First-principles data

| Compound | Space group | Method | Formation enthalpy [eV per atom] |
|---|---|---|---|
| La3ScSn2 | Immm | r2SCAN meta-GGA | -0.72 |
| AgCa8In2 | C2/m | r2SCAN meta-GGA | -0.32 |
| Ca2Ni3Cu4 | Fmmm | r2SCAN meta-GGA | -0.07 |
| Y2Ru12Si7 | P-6 | r2SCAN meta-GGA | -0.61 |
| CsNpO6Pu | C2/m | r²SCAN+U | -2.85 |
| FrSc5Te8 | C2/m | r²SCAN+rVV10 | -1.48 |
| CaIrO3 | R-3c | r2SCAN meta-GGA | -1.82 |
| Au2Ba7In2 | Cmmm | r2SCAN meta-GGA | -0.45 |
| Sr3In2(SeO3)6 | R-3c | r2SCAN meta-GGA | -1.67 |
| GeIrMn2 | P4/mmm | r2SCAN meta-GGA | -0.35 |
| YMgAuZn | F-43m | r2SCAN meta-GGA | -0.59 |
| HIn2Ti6 | Fm-3m | r2SCAN meta-GGA | -0.27 |
| NSnSr3 | Pm-3m | r²SCAN+rVV10 | -0.82 |
| Ag4AlZn | Cmmm | r2SCAN meta-GGA | -0.04 |
| Se5SiY6 | C2/m | r2SCAN meta-GGA | -1.91 |
| Ho-211 (BaCuHo2O5) | - | r²SCAN+U | -3.12 |
| Cl5PuTl | C2/c | r²SCAN+rVV10 | -1.85 |
| DyNi2P2 | I4/mmm | r2SCAN meta-GGA | -1.11 |
| NaAcOsO6 | P312 | r2SCAN meta-GGA | -1.93 |
| Bi2NbRh2Sc | Pmn21 | r2SCAN meta-GGA | -0.64 |
| Cl5Cu2K2 | Ima2 | r²SCAN+rVV10 | -1.45 |
| Ca2RuIr3Ge4 | P-4m2 | r2SCAN meta-GGA | -0.65 |
| AcK3Np2Te6 | C2/m | r²SCAN+rVV10 | -1.54 |
| BNi4Zn | Immm | r2SCAN meta-GGA | -0.16 |
| Cu2La3Ni2Si4 | Immm | r2SCAN meta-GGA | -0.72 |
| La4Pd12Si | Im-3m | r2SCAN meta-GGA | -0.88 |
| Y2FeZn | P4/mmm | r2SCAN meta-GGA | -0.07 |
| CrMn3W2 | R-3m | r2SCAN meta-GGA | 0.16 |
| CoNiO6Te | P42nm | r²SCAN+U | -1.10 |
| F6InLiW | C2/c | r²SCAN+U | -2.61 |
| Cs3F9SrV2 | P-3m1 | r²SCAN+U | -3.27 |
| ordered RbHg0.5Cd0.5Br3 | C2/m | r²SCAN+rVV10 | -1.27 |